Calculated properties

Calculations on the FeCoSi2(10-11) surface (R3, no. 146) with r2SCAN meta-GGA yield a γ_surf of 2.35 J m⁻². Calculations on OsZn5 (Immm) with GGA-PBEsol yield a bulk modulus K of 153 GPa. Calculations on the LiBaYCd3Sb4(102) surface (P2_1/m, no. 11) with r2SCAN meta-GGA yield a γ_surf of 0.46 J m⁻². Calculations on the AgAlSi2AsP3(101) surface (P1, no. 1) with r2SCAN meta-GGA (remark: may be polar) yield a γ_surf of 0.90 J m⁻². With r2SCAN meta-GGA, we obtain for BiSbF6 (Pmn2_1, no. 31) an elastic shear modulus of 12 GPa and a Young modulus of 29 GPa. Calculations on ordered HfSe1.5S1.5 (Pm, no. 6) with HSE06+D3 yield a calculated minimum direct energy gap of 1.19 eV, a crystal density of 6.73 g/cm³ and an E_compound − E_competing phases of 55 meV/atom. With r2SCAN meta-GGA, we obtain for Bi4S (R-3m, no. 166) a crystal density of 9.59 g/cm³, an E_compound − E_competing phases of 285 meV/atom, an E_coh of 2.27 eV atom⁻¹ and a density of states at the Fermi level of 0.46 per eV per atom. With r2SCAN, for the best-conducting or the mean polarisation, we obtain for La4AsS3 (I4/mmm, no. 139) an energy of the lowest-lying plasmon mode for the most conducting or the mean polarization of 1.86 eV.